crystal, symmetry, functional, average volume per atom [Å^3/atom]
In5PtY3, No. 189, DFT (PBEsol), 23